Compound & Space group & System & Method & Remark & Result \\
\hline
the aqueous cleavage of the Si-O bond of Si(OSiH3)(OH)2-OSiH3 (a cluster model of SiO2) by F⁻ & - & 2 further explicit waters, etchant at 1 mol/L, associative path & PBE0-D3(BJ)/SMD//B3LYP-D4 & this method missed its lab check & Gibbs energy barrier at 25 °C (largest rise from the reactants or any minimum reached first) 52.5 kJ/mol; log10 of the Eyring rate per bond in s⁻¹ (25 °C, 1 mol/L of etchant) 3.6 \\
amorphous Ga-Zn-O with Ga:Zn = 1:5 & - & Zn atom (bonded to 4 O; 2.47 Å from the defect) at interstitial H (charge -1; as a hydroxyl; nearest metals Zn at 2.5 Å, Zn at 2.5 Å, Zn at 2.8 Å, Zn at 2.9 Å and Ga at 3.0 Å) & HSE06 on r2SCAN geometries & such values missed their lab check; a learned potential made the glass; metals trap two of the electrons, and in HSE06 such forms are almost never as stable as charge +1; includes a lasting rearrangement of the glass & quadrupole coupling C_Q of ⁶⁷Zn 15.2 MHz \\
non-crystalline In–Ga–Zn oxide with [In]:[Ga]:[Zn] = 1:4:1 & - & O atom (neighbours Ga at 1.82 Å (which has 4 O), Ga at 1.85 Å (4 O), Zn at 2.22 Å (5 O)), melt-quench model no. 5, without defects, 1 eV smearing, energy calibration from the experimental ZnO peak position & r2SCAN with a full core hole & such values missed their lab check; a learned potential made the glass & onset of the O K-edge absorption (where the cross-section reaches 0.25 Mb) 532.46 eV; centroid of the O K-edge absorption (over 528 to 548 eV) 538.18 eV; peak energy of the O K-edge absorption (1st of 3 peaks) 534.0 eV; peak energy of the O K-edge absorption (2nd of 3 peaks) 535.7 eV; peak energy of the O K-edge absorption (3rd of 3 peaks) 539.8 eV \\
amorphous In-Zn oxide (In:Zn = 1:1) & - & H atom (of a hydroxyl; nearest O at 1.004 and 1.69 Å; its O has Zn at 1.98 Å (which has 4 O), In at 2.15 Å (5 O), Zn at 2.20 Å (4 O)) at interstitial H (charge +1; as a hydroxyl; nearest metals Zn at 2.5 Å, Zn at 2.5 Å, In at 2.6 Å, Zn at 2.9 Å and Zn at 2.9 Å) & HSE06 on r2SCAN geometries & such values missed their lab check, which had only other elements; a learned potential made the glass & quadrupole coupling C_Q of ²H 0.186 MHz; field-gradient asymmetry η 0.01 \\
amorphous HfO2 with 6.7 OH per nm², then modified (added HCl: 3.3 per nm²) & - & recoil ejection of HfCl(OH2) from the surface, kick along the outward normal to the group fragment of 1 Hf, 1 Cl, 1 O and 2 H as a whole, which has 5 Hf-O bonds to the surface and whose Hf lies 2.37 Å below the highest atom, 1.19 nm² cell at 0 K & PBEsol on r2SCAN geometries & not checked against measurements; a learned potential made the glass & frozen-atom removal energy (to take neutral fragment of 1 Hf, 1 Cl, 1 O and 2 H far away with every atom frozen) 19.82 eV \\
monoclinic (P21/c) ZrO2 with Ge on 3.12% of the cation sites and Ce on 3.12% of the cation sites & - & stress-free, one quasi-random Zr30GeCeO64 cell & HSE06 & not checked against measurements & theoretical band gap (counting any defect levels) 4.27 eV \\
Si solute at the Σ13(510)[001] symmetric tilt grain boundary of fcc Cu & - & substitutional at Cu site, 1.02 solute atoms/nm² & r2SCAN + Landauer transport & this method missed its lab check on pure metals' clean boundaries; may not be converged & specific resistance added to the clean boundary's 0.050 fΩ m²; specific resistance 0.162 fΩ m²; mean electron reflection probability 15.5 %; Landauer conductance per area 0.9543 ×10¹⁵ S/m² \\
C$_2$H$_6$(a) → C$_2$H$_5$(a) + H(a) on RuAl(110)-Al/Ru & - & - & harmonic transition-state theory on RPBE//rev-vdW-DF2 & - & log10 of the backward rate constant in s⁻¹ (300 °C, per site at unit coverages) 8.9; log10 of the reaction probability per collision from the gas (300 °C) -9.3 \\
OH-terminated amorphous SiO$_2$ (4.1 OH nm⁻²) & - & reaction O-H* + O-Sn(OH)3* → (O)2Sn(OH)2* + H2O (condensation; following O-H* + SnCl4 → O-SnCl3* + HCl and then O-SnCl3* + H2O → O-SnCl2(OH)* + HCl and then O-SnCl2(OH)* + H2O → O-SnCl(OH)2* + HCl and then O-SnCl(OH)2* + H2O → O-Sn(OH)3* + HCl; the grafted Sn is bonded to one O and one OH of the surface), simulation box cross-sectional area: 1.45 nm2 & HSE06-D3(BJ)//r2SCAN+rVV10 with a ωB97M-V cluster correction & not checked against measurements; one patch of a glass that a learned potential made & reaction energy (to the separated products) 0.51 eV; reaction energy (to the adsorbed products, before desorption) -0.32 eV; desorption energy of the gaseous product 0.83 eV \\
amorphous Ga-Zn-O with Ga:Zn = 1:1 & - & metal atom (of those within 4 Å) whose 1s level changes most at an O vacancy (charge +2) & HSE06 on r2SCAN geometries & such values missed their lab check; a learned potential made the glass; some sites include a lasting rearrangement of the glass & size of the quadrupole coupling C_Q of ⁷¹Ga (mean over 9 sites where that is Ga) 37.5 MHz; size of the quadrupole coupling C_Q of ⁷¹Ga (lowest of 9 sites where that is Ga) 18.0 MHz; size of the quadrupole coupling C_Q of ⁷¹Ga (highest of 9 sites where that is Ga) 63.7 MHz; scatter (1σ) of the size of the quadrupole coupling C_Q of ⁷¹Ga (over 9 sites where that is Ga) 18.8 MHz \\
C & Fd-3m & Mo on C's site, charge -1, spin 1/2, about D2d symmetry, nucleus: Mo with 12 C at 1.86 to 2.59 Å, part of the defect and with the most spin & r2SCAN on HSE06 geometries & - & net spin on the atom (in its Voronoi cell) 0.717 electrons \\
(001) silicon with Hf$_{0.5}$Zr$_{0.5}$O$_2$ over an interlayer of SiO$_2$ & - & Zr atom (bonded to 6 O at 1.96 to 2.35 Å; 2.0 Å from the defect's centre; 0.3 Å into the amorphous SiO2 from the SiO2/Hf0.5Zr0.5O2 interface nearest the channel's lower face) at an O vacancy (charge 0; 0.1 Å into the amorphous SiO2 from the SiO2/Hf0.5Zr0.5O2 interface nearest the channel's lower face) in a stack & HSE06 ΔSCF & atoms' shifts narrowly missed their lab check; one small model of the interface; a final state kept from drawing electrons into an empty level; includes this model's interface dipole & core-level Zr 3d binding-energy shift (relative to the mean line inside the amorphous Hf0.5Zr0.5O2 without the defect) -1.11 eV \\
180° domain wall on the (11$\bar{2}$0) plane in wurtzite Al$_{0.833}$Mg$_{0.083}$Hf$_{0.083}$N & - & armchair IDB, one randomly generated alloy supercell, N = 240 sites & r2SCAN+rVV10 & not checked against measurements & wall energy 267 mJ/m²; mean barrier for the wall to move one step, held flat 232 mJ/m² \\
gaseous YCl3 & - & name: yttrium trichloride & binary-encounter-Bethe (BEB) theory on G0W0 levels//ωB97X-D3(BJ) & not checked against measurements & peak total electron-impact ionization cross section 14.6 Å²; electron energy at the peak of the ionization cross section 68 eV \\
substitutional Mg impurity at a lattice site 0.3 Å beneath the (10$\bar{1}$1) surface of Ru & - & - & r2SCAN+rVV10 on rescaled rev-vdW-DF2 geometries & the same calculation in rev-vdW-DF2 missed its lab check on pure metals & substitution energy (Mg taken from solid Mg, Ru returned to solid Ru) -0.79 eV; segregation energy (from the like site 4.4 Å deep, negative if this site is favored) -1.44 eV \\
non-crystalline In–Ga–Zn oxide with [In]:[Ga]:[Zn] = 3:2:1 & - & O atom (bonded to 3 In and 1 Ga; 3.97 Å from the defect) at an O vacancy (charge 0; the missing O was bonded to 1 In and 2 Ga; nearest metals In at 1.7 Å, Ga at 1.8 Å, Ga at 2.6 Å, Ga at 3.1 Å and In at 3.8 Å) & r2SCAN & not checked against measurements; a learned potential made the glass; with the core hole its sign may differ & initial-state O 1s binding-energy shift (relative to its element's mean in the defect-free film) 0.11 eV; initial-state O 1s binding-energy shift (relative to the same atom without the defect) -0.04 eV \\